Q: What does r²SCAN+rVV10 give for CoScVS4 (space group C2)?
A: The magnetic moment per atom is 0.1 μ_B/atom.

Task: estimate the r2SCAN result for Ca3LaGaSb4 (space group Pca21).
Answer: magnetic moment per atom 0.0 μ_B/atom

Q: What does r2SCAN give for SrCuC (space group Pmmn)?
A: The magnetic moment per atom is 0.0 μ_B/atom.

Task: estimate the r2SCAN result for MgZnBe₄N₄ (space group R3m).
Answer: magnetic moment per atom 0.0 μ_B/atom

Task: estimate the r2SCAN result for Ni2Pd11Sb2 (space group C2/m) (remark: the magnetic order is undecided).
Answer: magnetic moment per atom 0.2 μ_B/atom

Task: estimate the HSE06 result for La₄BeAl₂SiO₁₂ (space group I4/mmm).
Answer: magnetic moment per atom 0.0 μ_B/atom

Task: estimate the r2SCAN result for Zr3FeB4 (space group Pmmm) (remark: the magnetic order is undecided).
Answer: magnetic moment per atom 0.1 μ_B/atom

Q: What does r2SCAN give for BaFeZnP₂ (space group P4/nmm)?
A: The magnetic moment per atom is 0.0 μ_B/atom.

Q: What does r2SCAN give for Cu₃MoO₆ (space group P2₁/c)?
A: The magnetic moment per atom is 0.1 μ_B/atom.

Task: estimate the r2SCAN result for W₄Ge₃ (space group P6₃/mmc).
Answer: magnetic moment per atom 0.0 μ_B/atom

Q: What does r2SCAN give for MnCuGe (space group F4̄3m)?
A: The magnetic moment per atom is 1.3 μ_B/atom.

Q: What does r2SCAN give for W₃Pb (space group P2₁/m)?
A: The magnetic moment per atom is 0.0 μ_B/atom.

Task: estimate the r2SCAN result for Mn6RhAl (space group Amm2).
Answer: magnetic moment per atom 1.0 μ_B/atom

Task: estimate the r2SCAN result for Zn3AuInO5 (space group P3m1).
Answer: magnetic moment per atom 0.0 μ_B/atom

Task: estimate the HSE06 result for Ba₃Mo₂O₅Cl₂ (space group I4/mmm).
Answer: magnetic moment per atom 0.0 μ_B/atom

Task: estimate the r2SCAN result for BaZrNbSe₅ (space group P1̄).
Answer: magnetic moment per atom 0.0 μ_B/atom

Q: What does r²SCAN+rVV10 give for Ni₃TiTe₅ (space group P2₁/m) (remark: the magnetic order is undecided)?
A: The magnetic moment per atom is 0.0 μ_B/atom.

Q: What does r²SCAN+U give for CoWO₃(BO₃) (space group P2₁/m)?
A: The magnetic moment per atom is 0.0 μ_B/atom.

Task: estimate the r²SCAN+rVV10 result for GeTa₂Te₆ (space group P2₁/c).
Answer: magnetic moment per atom 0.0 μ_B/atom

Task: estimate the r²SCAN+U+rVV10 result for CoCO₃F (space group P1̄).
Answer: magnetic moment per atom 0.0 μ_B/atom

Task: estimate the r²SCAN+rVV10 result for Au2UTe6 (space group Cmcm).
Answer: magnetic moment per atom 0.0 μ_B/atom

Task: estimate the r2SCAN result for CoPd₆PtSi₄ (space group P6̄2m) (remark: the magnetic order is undecided).
Answer: magnetic moment per atom 0.0 μ_B/atom

Task: estimate the r²SCAN+rVV10 result for Ag2TaNbTe5 (space group P3m1).
Answer: magnetic moment per atom 0.0 μ_B/atom

Task: estimate the r²SCAN+rVV10 result for Mn3SiSe5 (space group P-1).
Answer: magnetic moment per atom 0.0 μ_B/atom